DFT results

Q: What does TASK give for Al on Zn's site with added H near the interface of amorphous Al2O3 on amorphous InGaZn4O7 (0.1 Å into the amorphous InGaZn4O7 from interface 1) (remark: one site in one model; shallow levels aren't counted; the passivant doesn't stay bonded at the defect; its depth differs with its charge)?
A: The stable charge state q for any E_F in the a-InGaZn4O7 gap is 2 e.